Simulation summary

[HISS] Rh2Cu3 [I4/mmm], at 8 GPa (remark: doubtful: it relaxed to a cell whose proportions differ from the given one's by over 8%): volume = 12 Å³/atom
[PET-OMat-S (machine-learned potential)] Fe6PbSi [P4/mmm]: volume = 13 Å³/atom
[HISS] In5N2PAs2 [R3m], biaxial ε∥ = +1.6%, (0001) plane: volume = 22 Å³/atom
[TM] Cd2Mg2S3Se [Pmm2]: volume = 25 Å³/atom
[DFT-PBEsol] ZnCd5O6 [R32]: volume = 15 Å³/atom
[DFT-r2SCAN] Ag2HfSe3 [Imm2]: volume = 28 Å³/atom
[rVV10] Ca2Ge4AsP3 [Pm]: volume = 22 Å³/atom
[PET-MAD-S 1.6+D3(BJ) (machine-learned potential)] AuAlS2 [I-42d]: volume = 21 Å³/atom
[DFT-HSE06] Ti2Cr [Cmcm], biaxial ε∥ = -0.5%, (001) plane: volume = 15 Å³/atom
[rev-vdW-DF2] 1T-HfSe2 [P-3m1], uniaxially strained by +1.6% along [1-100]: volume = 25 Å³/atom
[HISS] Ta3RuVN5 [P3m1] (remark: doubtful: this method may have relaxed the cell to another structure than the given one): volume = 10 Å³/atom
[LAK] Sc2ZnIn [Fm-3m]: volume = 22 Å³/atom
[r2SCAN+D3(BJ)] Mg2HgGe [Fm-3m]: volume = 20 Å³/atom
[TPSS] Mo2GaC MAX phase: volume = 13 Å³/atom
[MACE-MPA-0+D3(BJ) (machine-learned potential)] CsNaPH [P3m1], at 3 GPa: volume = 22 Å³/atom
[PET-OMat-S (machine-learned potential)] MgGeN2 [I-42d]: volume = 12 Å³/atom